Simulation summary

formula; case; method; Ge-Ga internuclear distance across the new bond in the optimized product structure [Å]; H-Si internuclear distance across the new bond in the optimized product structure [Å]
clean Si(001)-(2×1); "reaction GeH4(g) → GeH3* + H* (dissociative adsorption; GeH3 goes to the Ga atom and H to the Si atom) at the two atoms of one dimer (bare Si and bare Ga), A = 2.36 nm² per surface cell"; r²SCAN+rVV10; 2.42; 1.49